α-cristobalite SiO<sub>2</sub> (101) with silanol number α<sub>OH</sub> = 4.9 nm⁻² (single silanols), C atom (bonded to 3 H and C; one of 9 alike) of intact adsorbed Ga(tBu)3, coverage 0.61 per nm² by r²SCAN on r²SCAN+rVV10 geometries -> ground-state Bader charge of C -0.01 e, Bader charge of C with the core hole (hole charge included) -1.11 e, change in adsorbate Bader electron population from the ground state to the core-hole state (overestimates electron transfer) 0.06, full span of initial-state C 1s XPS shifts within the set of like atoms (highest − lowest) 0.58 eV
N vacancy complexed with added fluorine near the interface of a Si<sub>2</sub>N<sub>2</sub>O film with its Si(001) substrate, 0.2 Å into the Si from interface 1 by HISS (remark: one site in one model; the defect moves or rebonds away from this site; not checked against measurements) -> detachment energy of fluorine as a free atom, with the charge state staying at +1 4.67 eV, BE relative to gas-phase atomic F (E<sub>F</sub> − E<sub>V</sub> = 0 in Si, positive = favorable binding) 4.90 eV, energy required to remove F as a free atom with E<sub>F</sub> at the center of the Si bandgap 5.18 eV
wurtzite AlN with Si on 8.33% of the cation sites and C on 8.33% of the anion sites, stress-free, one quasi-random Al44Si4C4N44 cell, uniform polarization reversal through the layered hexagonal structure by DFT (PBEsol) (remark: not checked against measurements) -> polarisation switching barrier 236.0 meV per formula unit, energy of the polarization-reversed state with respect to the starting state, for a fixed dopant arrangement 16.1 meV per formula unit, switched charge density along c divided by two (P<sub>s</sub>) 137.2 μC cm⁻²
amorphous oxide of In and Zn in the atomic ratio 5:1, O atom (bonded to 3 In and 1 Zn at 2.06 to 2.23 Å), defect-free, quenched sample 6 by r²SCAN with semicore states (remark: such values missed their lab check; a learned potential made the glass) -> ¹⁷O quadrupole coupling constant (C_Q) 2.49 MHz
amorphous oxide of Ga and Zn in the atomic ratio 1:1, Zn atom (bonded to 4 O; 3.64 Å from the defect) at an O vacancy holding two H (charge +2; as one H on metal and a hydroxyl; the missing O was bonded to 2 Ga and 1 Zn; nearest metals Ga at 1.7 Å, Ga at 1.9 Å, Zn at 2.3 Å, Zn at 2.7 Å and Ga at 3.4 Å) by r2SCAN meta-GGA (remark: such values missed their lab check; a learned potential made the glass; the sign means little, as η is near 1) -> ⁶⁷Zn quadrupolar coupling constant C_Q 23.9 MHz, asymmetry parameter η of the electric field gradient tensor 0.95
amorphous phase of In-Ga-Zn-O with 3:1:1 cation stoichiometry, In atom (with a share of the trapped electrons; neighbours O at 2.14, 2.15, 2.18 and 2.32 Å; nearest metal Ga at 2.59 Å; 2.27 Å from the defect) at an O vacancy holding one H (charge -1; as H on metal; the missing O was bonded to 2 In, 1 Ga and 1 Zn; nearest metals Zn at 2.0 Å, Ga at 2.1 Å, In at 2.3 Å, In at 2.5 Å and In at 3.2 Å) by HSE06 on r²SCAN geometries (remark: such values missed their lab check, which had only other elements; a learned potential made the glass; it may ionize in a larger cell; metals trap two of the electrons, and in HSE06 such forms are almost never as stable as charge +1) -> ¹¹⁵In nuclear quadrupole coupling constant (C_Q) 374 MHz, asymmetry parameter η of the electric field gradient tensor 0.78
molybdenum (No. 229), ordered alloy formed by replacing 1 out of every 16 Mo atoms with Pt, neutral Mo15Pt cell of symmetry Pm-3m, in tension along [100], other stresses relaxed by r2SCAN meta-GGA -> interatomic distance for the most elongated Mo–Mo neighbor pair under 11.2% tensile strain 3.631 Å, interatomic distance for the most elongated Mo–Mo neighbor pair under 12.5% tensile strain 3.682 Å, interatomic distance for the most elongated Mo–Mo neighbor pair under 15% tensile strain 3.781 Å
Si–N bond rupture upon H<sub>3</sub>PO<sub>4</sub> attack on the silicon nitride model compound SiF<sub>3</sub>-NHSiH<sub>3</sub> in aqueous media, 2 further explicit waters, etchant at 1 mol/L, associative path by ωB97M-V/SMD//B3LYP-D4 (remark: this method missed its lab check; in ωB97M-V/SMD it lies below a neighboring minimum, so is no barrier from that side) -> ΔG‡(TS1) vs. separated reactants (Si–O formation, 25 °C) 28.1 kJ/mol